DFT results

Co4Pt3Fe4Mn (space group Pmmm) / MACE-MPA-0 (machine-learned potential) / formation enthalpy: -0.11 eV/atom
AlGaPSb (space group Pmc2_1) / hybrid DFT (HSE06) / calculated band gap Eg: 0.92 eV
Ga7AsSb6 (space group I-4m2) / DFT (r2SCAN) / density ρ: 5.494 g cm⁻³ / mean nearest-neighbour distance: 2.620 Å / cell parameter a: 4.298 Å / unit-cell parameter c: 42.34 Å / average Ga-site bond length (4 nearest neighbors): 2.628 Å
In2Ga2SSe3 (space group Pm), -1.2% biaxial strain in the (001) plane / rev-vdW-DF2 / calculated band gap Eg: 0.69 eV